DFT results

ordered Hg0.5Zn0.5Se (Cm), P = 1 GPa | GW (G0W0 from HSE06) | computed band gap: 1.1 eV
B2PSb (R3m) | hybrid DFT (HSE06) | computed band gap: 1.0 eV
ordered SrTe0.75S0.25 (Pm-3m) | DD-PBE0 | computed band gap: 2.8 eV
Sr2LuBiO6 (Fm-3m) | DFT (r2SCAN) | computed band gap: 2.5 eV
Ga2CaP2O7 (R32) | r²SCAN+rVV10 | computed band gap: 4.1 eV
Ni3W (P63/mmc), with the lattice vectors of WIr3 | DFT (PBEsol) | computed band gap: 0.0 eV
GaAl4As5 (I-4m2) | TASK | computed band gap: 2.4 eV
AgIr5 (P4/mmm) | HSEsol | computed band gap: 0.0 eV
Co4YMg (F-43m) | HSE12s | computed band gap: 0.0 eV
MgO (P3m1), shear strain of +2.4% between the [1-100] and [11-20] directions | hybrid DFT (HSE06) | computed band gap: 5.2 eV [experiment: unstrained MgO (Fm-3m): band gap = 7.8 eV (direct)]
ZnBa2O3 (Immm) | EV93 | computed band gap: 2.4 eV
Rh3Ru (Pmmm) | TM | computed band gap: 0.0 eV
AuMgCsS2 (Cmme) | hybrid DFT (HSE06) | computed band gap: 3.0 eV
Cu3TiS4 (I-42m) | DFT (r2SCAN) | computed band gap: 0.0 eV
Hf3CN2 (I4/mmm), with the lattice vectors of Ti3CN2 | MS0 | computed band gap: 0.0 eV
Ba3Sc2ZrO9 (P-3m1), +4.5% biaxial strain in the (11-20) plane, other dimensions held | DFT (LDA) | computed band gap: 0.0 eV